Crystal; System; Method; Remark; Anharmonic wavenumber ν̃_anh (Morse approximation) [cm-1]
α-cristobalite SiO2(101) with 4.9 single silanols per nm²; "band of the O-H stretch of weakly hydrogen-bonded OH bonded to Si (the lower in wavenumber of 2 such; one mode per cell) at the reacting site after the step La-O-H* + HfCl4 → La-O-HfCl3* + HCl (earlier: LaCp3 binds at O-H and loses Cp as CpH, then H2O replaces the grafted group's Cp with OH, releasing CpH (twice)), 1.6 nm² cell"; r2SCAN+rVV10; "such values missed their lab check in r2SCAN+rVV10; the product may have lower forms; rough for a hydrogen-bonded group"; 3489